First-principles data

[transition-state theory on optB88-vdW//r²SCAN+rVV10] amorphous Si3N4 with 4.3 NH2 and 4.3 NH per nm², reaction N-H* + Hf(MeCp)2Me(OMe) → N-Hf(MeCp)2(OMe)* + CH4 (Hf(MeCp)2Me(OMe) = methoxo(methyl)bis(methylcyclopentadienyl)hafnium) at a full inhibitor layer of acetylacetone (enol) (bound by Hacac + NH2* → C5H7O2* + NH3; 3.4 per nm²), 1.16 nm² cell, gas at 10 Pa (remark: not checked against measurements; from a constrained structure, not a true saddle; its edge-sharing tetrahedra may be unusually reactive; one patch of a glass that a learned potential made; the final products' energy is unknown; the slab has a lower form; with estimated vibrations): log10 of the net rate per site in s⁻¹, ignoring competing reactions (150 °C) = -85.4, log10 of the net rate per site in s⁻¹, ignoring competing reactions (250 °C) = -70.0, log10 of the net rate per site in s⁻¹, ignoring competing reactions (350 °C) = -59.5
[transition-state theory on optB88-vdW//r²SCAN+rVV10] W(110) (clean surface), reaction HfCp(NMe2)3 → C11H22HfN3* + H* (by C-H scission; HfCp(NMe2)3 = (cyclopentadienyl)tris(dimethylamido)hafnium) at a full inhibitor layer of HCOOH (bound by HCOOH → CHO2* + ½ H2; 7.4 per nm²), less one molecule per cell,, 1.48 nm² cell, gas at 10 Pa (remark: not checked against measurements; a product has no bond to the surface, and might desorb; assumes that the H is carried off; with estimated vibrations): log10 of the net rate per site in s⁻¹, ignoring competing reactions (150 °C) = -4.4, log10 of the net rate per site in s⁻¹, ignoring competing reactions (250 °C) = -5.0, log10 of the net rate per site in s⁻¹, ignoring competing reactions (350 °C) = -5.3
[transition-state theory on HSE06-D3(BJ)//r²SCAN+rVV10] methylated amorphous SiO2 (a model of SiOCH), with 2.8 Si-CH3 and 1.4 OH per nm², reaction O-H* + CoCp2 → O-Co(C5H5)* + CpH (CoCp2 = bis(cyclopentadienyl)cobalt), 1.45 nm² cell, gas at 10 Pa (remark: r2SCAN+rVV10 missed its lab check on sticking probabilities; a spin crossing wasn't calculated; its electronic state is in doubt; one patch of a glass that a learned potential made; the slab may have a lower form): log10 of the net rate per site in s⁻¹, ignoring competing reactions (150 °C) = -5.0, log10 of the net rate per site in s⁻¹, ignoring competing reactions (250 °C) = -4.1, log10 of the net rate per site in s⁻¹, ignoring competing reactions (350 °C) = -3.4, log10 of the net rate per site in s⁻¹, ignoring competing reactions (450 °C) = -2.9
[transition-state theory on r²SCAN+rVV10] TiN(100) (clean surface), reaction [C4H9O3P]H* + MoOCl4 → [C4H9O3P]MoOCl3* + HCl at a full inhibitor layer of butylphosphonic acid (bound by BuPO3H2 → PC4H10O3* + ½ H2; 5.6 per nm²), less one molecule per cell,, 1.78 nm² cell, gas at 10 Pa (remark: not checked against measurements; each molecule is taken to wait as the bound ion; the adsorbed precursor is ionized, so this holds only at about one per cell; with estimated vibrations): log10 of the net rate per site in s⁻¹, ignoring competing reactions (250 °C) = 1.7, log10 of the net rate per site in s⁻¹, ignoring competing reactions (400 °C) = 3.6, log10 of the net rate per site in s⁻¹, ignoring competing reactions (550 °C) = 3.5
[transition-state theory on ωB97M-V//r²SCAN+rVV10] amorphous Si2N2O (1.7 NH2/nm², 3.4 OH/nm², 3.4 NH/nm²), reaction O-H* + SiH3Cl → O-SiH3* + HCl, 1.18 nm² cell, gas at 10 Pa (remark: r2SCAN+rVV10 missed its lab check on sticking probabilities; its edge-sharing tetrahedra may be unusually reactive; one patch of a glass that a learned potential made; the slab has a lower form; with estimated vibrations): log10 of the net rate per site in s⁻¹, ignoring competing reactions (150 °C) = -3.1, log10 of the net rate per site in s⁻¹, ignoring competing reactions (250 °C) = -2.5, log10 of the net rate per site in s⁻¹, ignoring competing reactions (350 °C) = -2.0, log10 of the net rate per site in s⁻¹, ignoring competing reactions (450 °C) = -1.7
[transition-state theory on r²SCAN+rVV10] Cu(111) (clean surface), reaction EtOH → C2H5O* + H* (by C-H scission; EtOH = ethanol), 0.88 nm² cell, gas at 10 Pa (remark: this method missed its lab check on sticking probabilities; assumes that the H is carried off; with estimated vibrations): log10 of the net rate per site in s⁻¹, ignoring competing reactions (150 °C) = -6.0, log10 of the net rate per site in s⁻¹, ignoring competing reactions (250 °C) = -4.7, log10 of the net rate per site in s⁻¹, ignoring competing reactions (350 °C) = -3.7, log10 of the net rate per site in s⁻¹, ignoring competing reactions (450 °C) = -3.0
[transition-state theory on HSE06-D3(BJ)//r²SCAN+rVV10] Si(100)-(2×1), with one H on each dimer atom, carrying the product of Si-H* + MoCl5 → Si-MoCl4* + HCl, reaction MoCl4* + H2 → MoHCl3* + HCl, 1.18 nm² cell, gas at 10 Pa (remark: not checked against measurements): log10 of the net rate per site in s⁻¹, ignoring competing reactions (150 °C) = -6.1, log10 of the net rate per site in s⁻¹, ignoring competing reactions (250 °C) = -4.4, log10 of the net rate per site in s⁻¹, ignoring competing reactions (350 °C) = -3.3, log10 of the net rate per site in s⁻¹, ignoring competing reactions (450 °C) = -2.5
[transition-state theory on r²SCAN+rVV10] Ru(0001) (clean surface), reaction aniline → NHPh* + H* (by N-H scission), 1.01 nm² cell, gas at 10 Pa (remark: this method missed its lab check on sticking probabilities; assumes that the H is carried off; with estimated vibrations): log10 of the net rate per site in s⁻¹, ignoring competing reactions (150 °C) = 4.0, log10 of the net rate per site in s⁻¹, ignoring competing reactions (250 °C) = 4.4, log10 of the net rate per site in s⁻¹, ignoring competing reactions (350 °C) = 4.3, log10 of the net rate per site in s⁻¹, ignoring competing reactions (450 °C) = 4.3
[transition-state theory on r²SCAN+rVV10] a-Al2O3 with an OH site density of 7.2 sites/nm², reaction O-[C4H12NSi]* + MoO2Cl2 → O-MoOCl2(O[C4H12NSi])* at a full inhibitor layer of bis(dimethylamino)dimethylsilane (bound by SiMe2(NMe2)2 + H* → SiC4H12N* + C2H7N; 1.8 per nm²), less one molecule per cell,, 1.11 nm² cell, gas at 10 Pa (remark: not checked against measurements; an unconfirmed saddle; one patch of a glass that a learned potential made; other bonds change too; the product can fall back, so it assumes a further step that takes 1 s; the slab has a lower form; with estimated vibrations): log10 of the net rate per site in s⁻¹, ignoring competing reactions (250 °C) = -3.8, log10 of the net rate per site in s⁻¹, ignoring competing reactions (400 °C) = -5.7, log10 of the net rate per site in s⁻¹, ignoring competing reactions (550 °C) = -7.2
[transition-state theory on rev-vdW-DF2//r²SCAN+rVV10] Mo(110) (clean surface), reaction [C5H13O2Si]* + Mo(NtBu)2(NMe2)2 → NMe2* + [C5H13O2Si]Mo(NtBu)2(NMe2)* (Mo(NtBu)2(NMe2)2 = bis(tert-butylimido)bis(dimethylamido)molybdenum) at a full inhibitor layer of trimethoxy(propyl)silane (bound by Si(nPr)(OMe)3 → SiC5H13O2* + CH2O* + ½ H2; 2.0 per nm²), 1.54 nm² cell, gas at 10 Pa (remark: not checked against measurements; from a constrained structure, not a true saddle; the product can fall back, so it assumes a further step that takes 1 s; with estimated vibrations): log10 of the net rate per site in s⁻¹, ignoring competing reactions (150 °C) = -37.6, log10 of the net rate per site in s⁻¹, ignoring competing reactions (250 °C) = -34.2, log10 of the net rate per site in s⁻¹, ignoring competing reactions (350 °C) = -31.8
[transition-state theory on rev-vdW-DF2//r²SCAN+rVV10] amorphous MoO3 with 4.1 OH per nm² (a model of molybdenum's native oxide), reaction O-H* + Ru(tmm)(CO)3 → O-Ru(CO)3(tmm·H)* (Ru(tmm)(CO)3 = tricarbonyl(trimethylenemethane)ruthenium) at a full inhibitor layer of (dimethylamino)trimethylsilane (bound by SiMe3(NMe2) + H* → SiC3H9* + C2H7N; 2.7 per nm²), 1.46 nm² cell, gas at 10 Pa (remark: not checked against measurements; a higher saddle may lie on the way; a surface atom is drawn up, over an unknown barrier; an unconfirmed saddle; one patch of a glass that a learned potential made; the product can fall back, so it assumes a further step that takes 1 s; with estimated vibrations): log10 of the net rate per site in s⁻¹, ignoring competing reactions (150 °C) = -17.1, log10 of the net rate per site in s⁻¹, ignoring competing reactions (250 °C) = -16.4, log10 of the net rate per site in s⁻¹, ignoring competing reactions (350 °C) = -15.9
[transition-state theory on r²SCAN+rVV10] a-HfO2 with an OH site density of 6.7 sites/nm², reaction C6H5S* + H* → PhSH at a full inhibitor layer of benzenethiol (bound by PhSH + OH* → C6H5S* + H2O; 4.2 per nm²), 1.19 nm² cell (remark: this method missed its lab check on layers' densities and losses; one patch of a glass that a learned potential made; the loss may only thin the layer): log10 of the net rate per site in s⁻¹, ignoring competing reactions (150 °C) = 2.9, log10 of the net rate per site in s⁻¹, ignoring competing reactions (250 °C) = 5.8, log10 of the net rate per site in s⁻¹, ignoring competing reactions (350 °C) = 7.8, log10 of the net rate per site in s⁻¹, ignoring competing reactions (450 °C) = 9.1
[transition-state theory on ωB97M-V//r²SCAN+rVV10] a-Ta2O5 with an OH site density of 4.7 sites/nm², reaction O-H* + HfCl4 → O-HfCl3* + HCl at a full inhibitor layer of acetylacetone (enol) (bound by Hacac + OH* → C5H7O2* + H2O; 3.1 per nm²), 1.27 nm² cell, gas at 10 Pa (remark: not checked against measurements; one patch of a glass that a learned potential made; the slab has a lower form; with estimated vibrations): log10 of the net rate per site in s⁻¹, ignoring competing reactions (150 °C) = 2.8, log10 of the net rate per site in s⁻¹, ignoring competing reactions (250 °C) = 4.0, log10 of the net rate per site in s⁻¹, ignoring competing reactions (350 °C) = 4.1
[transition-state theory on optB88-vdW//r²SCAN+rVV10] wurtzite CoO(0001) with 5.7 bridging OH per nm² (a model of cobalt's native oxide), reaction O-H* + Ru(EtCp)2 → O-Ru(EtCp)* + EtCpH (Ru(EtCp)2 = bis(ethylcyclopentadienyl)ruthenium) at a full inhibitor layer of aniline (bound by aniline + OH* → C6H6N* + H2O; 3.6 per nm²), 1.40 nm² cell, gas at 10 Pa (remark: not checked against measurements; a higher saddle may lie on the way; an unconfirmed saddle; other bonds change too; this method nearly closes the oxide's gap; with estimated vibrations): log10 of the net rate per site in s⁻¹, ignoring competing reactions (150 °C) = -24.5, log10 of the net rate per site in s⁻¹, ignoring competing reactions (250 °C) = -20.0, log10 of the net rate per site in s⁻¹, ignoring competing reactions (350 °C) = -17.0
[transition-state theory on rev-vdW-DF2//r²SCAN+rVV10] hydroxylated m-ZrO2(-111) surface (4.5 bridging OH/nm²), reaction [C2H3O2]* + MoO2Cl2 → Cl* + [C2H3O2]MoO2Cl* at a full inhibitor layer of acetic acid (bound by AcOH + OH* → C2H3O2* + H2O; 4.5 per nm²), less one molecule per cell,, 1.33 nm² cell, gas at 10 Pa (remark: not checked against measurements; from a constrained structure, not a true saddle; in the adsorbed product the ligand only bridges to the surface; the constraint may raise the top; the product can fall back, so it assumes a further step that takes 1 s; with estimated vibrations): log10 of the net rate per site in s⁻¹, ignoring competing reactions (250 °C) = -13.0, log10 of the net rate per site in s⁻¹, ignoring competing reactions (400 °C) = -12.3, log10 of the net rate per site in s⁻¹, ignoring competing reactions (550 °C) = -12.7